TlCu4Se3 (space group P4/mmm) was studied in r²SCAN, where its lightness (L*) equals 62, its CIE a* equals 6, its CIELAB yellow-blue coordinate b* equals -4 and its colour coordinate C* (CIELAB) equals 7. Sr2PdAl2 (space group C2/c) was studied in r²SCAN, where its lightness (L*) equals 80, its CIE a* equals -3, its CIELAB yellow-blue coordinate b* equals 8 and its colour coordinate C* (CIELAB) equals 8.